Calculations on a sulfur atom occupying a nitrogen lattice site complexed with a missing nitrogen atom in wurtzite aluminium nitride (charge state +1, total spin 1/2, approximate point group C1) with r²SCAN on HSE06 geometries yield a total spin-up minus spin-down population of the Al atoms of 0.71 electrons, a total spin-up minus spin-down population of the N atoms of 0.29 electrons and a total spin-up minus spin-down population of the S atoms of 0.01 electrons.